otherwise hydrogen-saturated 2×1 silicon (001) surface, band of the symmetric Si-H stretch of SiH2 bonded to Ge and Si (one mode per cell) at the reacting site after the step Si2H6(g) → Si2H5* + H* (at the two atoms of one dimer (bare Si and bare Ge)), A_cell = 2.4 nm² / DFT (PBEsol) (remark: not checked against measurements; the product may have lower forms; rough, from few k-points) / in-plane IR intensity per cell (x + y): 85 km/mol
amorphous Si3N4 with 4.3 NH2 and 4.3 NH per nm², reaction N-H* + WF6 → N-WF5* + HF, 1.16 nm² cell, gas at 10 Pa / transition-state theory on optB88-vdW//r2SCAN+rVV10 (remark: r2SCAN+rVV10 missed its lab check on sticking probabilities; its edge-sharing tetrahedra may be unusually reactive; one patch of a glass that a learned potential made; the adsorbed molecule has a nearly broken bond; the saddle may be that of another motion; the slab has a lower form) / lg(r_net / s⁻¹) per site, competing pathways excluded, T = 150 °C: 4.2 / lg(r_net / s⁻¹) per site, competing pathways excluded, T = 250 °C: 4.1 / lg(r_net / s⁻¹) per site, competing pathways excluded, T = 350 °C: 3.9 / lg(r_net / s⁻¹) per site, competing pathways excluded, T = 450 °C: 3.7
vacuum-separated HfO₂ (001) slab containing 6 cation planes and constructed from the nonpolar orthorhombic structure (space group Pbcn), indices for (a, b, c) = (4.9, 5.7, 5.2) Å, 1 H₂O(ads) per 28 Å² on each side / one-shot HSE06 on r2SCAN+rVV10 orbitals and geometries (remark: the same calculation in r2SCAN+rVV10 missed its lab check) / surface energy γ (mean of both faces, relative to the crystal and free H2O at 0 K): 0.7 J/m^2 / [E(slab + n H₂O) − E(bare slab) − n E(H₂O)]/n: -1.646 eV
a-InGaZnO₄ at a low density of 5.53 g/cm³, O atom (bonded to 2 In and 1 Ga; to 2 In, 1 Ga and 1 Zn without the defect; 3.00 Å from the defect) at interstitial H (charge +1; as a hydroxyl; nearest metals In at 2.6 Å, In at 2.7 Å, Zn at 2.8 Å, Zn at 3.0 Å and In at 3.1 Å) / r2SCAN meta-GGA (remark: not checked against measurements; a learned potential made the glass; without the cell's charged background, about 0.2 eV higher per unit of positive charge; with the core hole its sign may differ) / O 1s binding energy shift in the initial-state approximation, relative to the O mean in the pristine film: -0.06 eV / initial-state chemical shift of the O 1s XPS binding energy from the same atom's defect-free value: -0.24 eV
(101)-oriented α-cristobalite SiO₂ with a single-silanol surface concentration of 4.9 × 10¹⁴ cm⁻², surface O atom (bonded to H and Si; donating an H bond to O; 0.3 Å below the surface's top heavy atom; one of 8 alike) / r2SCAN+rVV10 / length of the O–H bond: 0.97 Å / length of the O–Si bond: 1.63 Å / r(H···O) as hydrogen-bond donor: 2.30 Å
TiAlN2 (I41/amd), Ni migration by the vacancy mechanism, an ordered alloy, on N's site, paired with a vacancy of N / RPBE on r2SCAN geometries (remark: the same calculation in r2SCAN missed its lab check) / activation energy of diffusion at a fixed vacancy concentration: 2.34 eV
rutile cell of 8 TiO₂ formula units with 4 Ti replaced with Ga and 2 O atoms removed, lowest-energy configuration found, relaxed to zero stress, space group P1, ideal rutile axes with a ≤ b, single domain at 0 K and constant strain / DFT-LDA (remark: the same calculation in r2SCAN+rVV10 missed its lab check; the rutile cell is probably only metastable; undoped rutile TiO2 comes out much too soft) / mean zero-frequency dielectric permittivity ε(0): 27.8 / ε_a(0): 30.2 / total (electronic + ionic) dielectric constant along b: 30.5 / static permittivity ε_c: 22.5
the gas-phase dissociative ionization e⁻ + IrH(PF3) → Ir(PF3) + H⁺ + 2 e⁻ / CCSD(T)//ωB97X-D3(BJ) (remark: not checked against measurements; includes a large, rough spin-orbit shift) / minimum energy thermochemically required for the reaction at 0 K: 16.43 eV
TiN(111)–orthorhombic Hf₀.₅Zr₀.₅O₂–TiN(111) sandwich structure with its oxygen content raised by 5.6 atoms/nm², Hf atom (bonded to 6 O at 2.07 to 2.48 Å and 1 C at 2.12 Å; bonded to the added C; 2.8 Å into the orthorhombic Hf0.5Zr0.5O2 from the electrode's outer plane that the polarization points towards) at C on O's site (1.4 Å outside the electrode's outer plane that the polarization points towards) in a stack / LAK ΔSCF on r2SCAN geometries (remark: atoms' shifts narrowly missed their lab check; one small model of the interface; the oxide has a head-to-head domain wall; without the defect, a final state screened by an electron from the metal, up to 1 eV under the poorly screened one; a final state screened by an electron from the metal, up to 1 eV under the poorly screened one; the frozen core made Hf's shifts 21% too large in test molecules) / Hf 4f BE shift vs. the same atom without the defect: -0.79 eV
freestanding ZrO₂ membrane with (100) faces and 6 cation layers, derived from the monoclinic P21/c polymorph, NH₃ adsorbed on both faces, 2 per 28 Å² on each / one-shot HSE06 on r2SCAN+rVV10 orbitals and geometries (remark: not checked against measurements; the lowest empty level may be a vacuum state; sensitive to the arrangement of H; the k-mesh can miss a band edge) / mean electron affinity of the two faces: 0.56 eV / calculated band gap E_g (counting any surface states): 4.7 eV
clean Ru(0001) surface, O atom (in O3Ru; bonded to Ru) of the adsorbed product of the step RuO4 → RuO3* + O*, 0.99 nm⁻² coverage / r2SCAN ΔSCF on r2SCAN+rVV10 geometries (remark: its lab check passed, but had no case like this; the product may have lower forms) / O 1s core-level binding energy relative to E_F (calibrated against one experimental peak): 529.42 eV
wurtzite GaN with Er on 16.7% of the cation sites, stress-free, one quasi-random Ga40Er8N48 cell / r2SCAN meta-GGA (remark: not checked against measurements) / thickness-extensional coupling factor squared, k_t²: 4.6 %
Zn_Hf near the a-HfO₂/a-In₃GaZn₂O₈ interface, distance to interface 2 = 5.8 Å, in a-HfO₂, O coordination number 6 / HISS (remark: one site in one model; a metastable level in HSE06; the same calculation in HSE06 missed its lab check) / thermodynamic charge-state transition energy (0/-1) measured from the valence band top of amorphous In₃GaZn₂O₈: 1.84 eV / thermodynamic charge-state transition energy (-1/-2) measured from the valence band top of amorphous In₃GaZn₂O₈: 1.68 eV
amorphous indium gallium zinc oxide with an atomic ratio of In:Ga:Zn = 2:1:2, Zn atom (neighbours O at 2.05, 2.09, 2.10, 2.18 and 2.20 Å; nearest metal Zn at 3.00 Å), quenched structure 2, no defects / HSE06 ΔSCF on r2SCAN geometries (remark: not checked against measurements; a learned potential made the glass) / core-electron binding energy shift ΔCEBE of Zn 2p from the Zn mean in the defect-free film: 0.40 eV
rutile iridium dioxide / LAK (remark: not checked against measurements) / ballistic conductance per unit area across the (001) plane: 0.515 ×10¹⁵ S/m² / ballistic conductance per unit area across the (100) plane: 0.688 ×10¹⁵ S/m² / ballistic conductance per unit area across the (110) plane: 0.650 ×10¹⁵ S/m² / ballistic conductance per unit area across the (101) plane: 0.575 ×10¹⁵ S/m² / ballistic conductance per unit area across the (111) plane: 0.606 ×10¹⁵ S/m² / average Sharvin conductance per unit area over all plane orientations: 0.626 ×10¹⁵ S/m²
cluster of 3 Mg atoms on Cu(111), unreacted on the surface / RPBE (remark: the same calculation in r2SCAN+rVV10 missed its lab check; the program warned about an electronic state) / energy of the heaped or upright form less the flat-lying form: 2.05 eV
precursor complex for gas-phase conversion of MoOF₄ and SiH(OSiH₃)₃ into MoH(O)F₃ and SiF(OSiH₃)₃, singlet; second reactant: a molecular model of a hydride; surface modeled: silica / ωB97X-D3(BJ) / length of the Mo–F bond that is cleaved in the reaction: 1.86 Å / Mo–F Mayer BO (bond cleaved in the reaction): 0.85 / length of the Si–H bond that is cleaved in the reaction: 1.46 Å / Si–H Mayer BO (bond cleaved in the reaction): 0.99 / d(Mo–H) for the bond formed by the reaction: 3.51 Å / Mayer bond order of the Mo–H bond formed in the reaction: 0.00
the (30-34)[1-210] symmetric tilt grain boundary in hcp Re / r2SCAN meta-GGA (remark: not checked against measurements; the work of separation may be too high; may not be converged; may depend on the cell's size) / separation energy: 5.88 J/m^2
Mo(CO)* on the Si-terminated hexagonal MoSi₂(10-11) surface / optB88-vdW//rev-vdW-DF2 (remark: the same calculation in rev-vdW-DF2 missed its lab check) / formation energy relative to Mo(s), CH₄(g), H₂O(g) and H₂(g): 2.06 eV
a-Ta₂O₅ slab with 4.7 surface OH per nm², reaction RuCp2 → Ru(C5H5)* + C5H5* (RuCp2 = bis(cyclopentadienyl)ruthenium), lateral cell area 1.27 nm², under 10 Pa of gas / transition-state theory on rev-vdW-DF2//r2SCAN+rVV10 (remark: this method missed its lab check on sticking probabilities; one patch of a glass that a learned potential made; the saddle may be that of another motion; the slab has a lower form; with estimated vibrations) / log k (base 10, k in s⁻¹) for the surface reaction from the adsorbed state at 250 °C: -11.7
isolated neutral Ta–Tl atom pair, lowest potential curve found, separated-atom asymptote set to zero / scalar-relativistic ωB97M-V (remark: not checked against measurements) / interaction potential at an internuclear distance of 1 Å: 333.3 eV / interaction potential at an internuclear distance of 1.1 Å: 212.5 eV
the reaction cyclo[C(CH2CH3)CH2CH2CH2CH]* → cyclo[C(CH2CH3)CH2CH2CHCH]* + H* on Ni-terminated δ-Ni2Si(100) (axes b < a < c) / rev-vdW-DF2 (remark: this method missed its lab check) / transition-state energy relative to the adsorbed reactant: 0.84 eV / TS energy vs. gas-phase reactant: -0.80 eV
reaction Rh(CH3C(O)CHC(CH2)O)* → Rh* + CH3C(O)CHC(CH2)O* on Si-terminated MnP-type RhSi(011) (axes b < a < c) / r2SCAN+rVV10//rev-vdW-DF2 (remark: this method puts whole depositions too far uphill) / energy of reaction with all species adsorbed separately: 0.06 eV
gas-phase dissociation Ga(NEt2)2 → Ga(NEt2) + NEt2 / B2GP-PLYP-D3(BJ)//ωB97X-D3(BJ) (remark: not checked against measurements) / BDE(0 K): 1.08 eV
amorphous indium gallium zinc oxide with an atomic ratio of In:Ga:Zn = 2:1:3, In atom (neighbours O at 2.10, 2.12, 2.17, 2.23, 2.26 and 2.35 Å; nearest metal In at 3.21 Å; 3.12 Å from the defect) at interstitial H (charge 0; as H on metal; nearest metals Zn at 1.8 Å, Zn at 1.9 Å, Zn at 2.6 Å, Ga at 2.6 Å and Zn at 3.0 Å) / HSE06 on r2SCAN geometries (remark: a learned potential made the glass; the structure isn't a minimum in HSE06; this method's Ga and In couplings were 30 to 70% too small in two measured radicals; the isotropic part lacks core polarization; this form is never the stable one in HSE06) / isotropic ¹¹⁵In HFCC: -23.4 MHz / principal hyperfine parameter A_ii of ¹¹⁵In (smallest in magnitude): -22.6 MHz / ¹¹⁵In hyperfine coupling tensor principal component (intermediate in magnitude): -23.3 MHz / principal hyperfine parameter A_ii of ¹¹⁵In (largest in magnitude): -24.1 MHz
the reaction Ir(acac)3(g) + 45/4 O2(g) → Ir(s) + 9 CO2(g) + 6 CO(g) + 6 H2(g) + 9/2 H2O(g), acac: acetylacetonate / r2SCAN+rVV10//rev-vdW-DF2 (remark: this method missed its lab check, putting depositions too far uphill) / electronic reaction energy ΔE_r: -35.87 eV / ΔG_rxn (200 °C, each gas at 1 bar): -46.04 eV / ΔG_rxn (300 °C, each gas at 1 bar): -47.87 eV / ΔG_rxn (400 °C, each gas at 1 bar): -49.71 eV
diffusion of the Si self-interstitial along the coincidence interface of Pnma NiSi(010) with two sheets of graphene, matched at 4:21 surface cells, rotated by 12.6°, graphene strained by 2.4% and 1% / RPBE+D4 (remark: the same calculation in r2SCAN missed its lab check; an idealized interface; the defect's lowest form includes an antisite, and might come apart) / lowest activation energy for migration along the boundary minus that in the bulk: -0.36 eV / migration barrier in the easiest direction minus the bulk's, plus the segregation energy: -3.54 eV
4H-silicon carbide, As–vacancy defect pair (As_Si–V_C), hk configuration, Si(h) and C(k) sites, total magnetic moment 0 μ_B for q = +3 and 1 μ_B for q = +2 / DD-r2SCAN (remark: the pair isn't bound at some charges; such barriers missed their lab check, and real ones can be far lower) / E_b (Marcus), electron capture, q = +3: 2.15 eV / classical thermal barrier for hole capture from the 1D configuration-coordinate model, starting charge state +2: 0.05 eV / activation barrier for capture of a hole at charge +2, Marcus model: 0.04 eV
cluster of 2 In atoms on W(110), lowest-energy structure found, unreacted with the surface / RPBE (remark: the same calculation in r2SCAN+rVV10 missed its lab check) / E_b/n relative to isolated adatoms (positive = attractive): 0.06 eV / reaction energy for cluster(N) → cluster(N−1) + isolated adatom, all adsorbed: 0.12 eV / average energy per atom needed to remove all atoms of the cluster from the surface to vacuum as free atoms: 2.62 eV
anatase TiO₂(101) without adsorbates, reaction Ti(acac)2* + Hacac(g) → Ti(acac)3* + H* (on O) at a top Ti atom (originally bonded to 5 O), A = 1.55 nm² per surface cell / RPBE//r2SCAN+rVV10 (remark: not checked against measurements; a state may be metastable; crowded by its periodic images) / reaction energy of ligand uptake: 0.22 eV
gaseous GeMe2(OH)2, name: dihydroxydimethylgermane / ωB97M-V//ωB97X-D3(BJ) / proportion of C 2p character in the vertically ionised molecular orbital: 44 % / proportion of O 2p character in the vertically ionised molecular orbital: 40 % / proportion of Ge 4p character in the vertically ionised molecular orbital: 6 % / proportion of H 1s character in the vertically ionised molecular orbital: 4 % / root-mean-square radius of the orbital emptied on vertical ionisation: 2.0 Å
Pd₇Se₂ (No. 14), structure optimized with r2SCAN, axes chosen so that c > a > b / r2SCAN + SOC + Boltzmann transport with a constant mean free path (remark: the same calculation in r2SCAN missed its lab check; the mean Hall coefficient's sign depends on the scattering that is assumed) / orientation-averaged normal Hall coefficient at 295 K (low field, negative for n-type conduction): -1.08 ×10⁻¹⁰ m³/C